DFT results

## Ru (P63/mmc), atomic sulfur adsorbed on the (0001) surface, S adsorbed at the A-type step (close-packed, square microfacet) of unreconstructed (01-19), steps alternating A/B, terraces 10.5 Å wide on average, 8.1 Å of step per S, coordinated to 2 Ru at the step foot, 2 at the step edge and 1 on the terrace
r²SCAN+rVV10 on rescaled PBEsol geometries results
remark: not checked against measurements
energy relative to the most stable terrace site: -0.28 eV

## TiN (Fm-3m), atomic copper adsorbed on the (100) surface, (501) vicinal slab (unreconstructed, steps ∥ [010], terrace width 10.5 Å), mid-terrace Cu, one Cu per 8.4 Å step length, bonds: 1×N (terrace), 3×Ti (terrace)
PBEsol results
remark: not checked against measurements
energy relative to the most stable terrace site: 0.01 eV

## Al (Fm-3m), adsorbed atomic N on the (111) surface, unreconstructed, with the B step (close-packed, with a triangular microfacet), on the vicinal (332) surface with terraces 13.1 Å wide, one N per 8.5 Å of step, with N in the terrace's middle, in an hcp hollow, bonded to 3 Al of the terrace
PBEsol results
remark: not checked against measurements
energy relative to the most stable terrace site: 0.12 eV

## Ir (Fm-3m), atomic hydrogen adsorbed on the (111) surface, H adsorbed at the close-packed B step (triangular microfacet) of unreconstructed stepped (332) with 12.5 Å wide terraces, coordinated to 2 edge Ir, one adsorbate every 8.1 Å along the step
PBEsol results
remark: not checked against measurements
energy relative to the most stable terrace site: -0.14 eV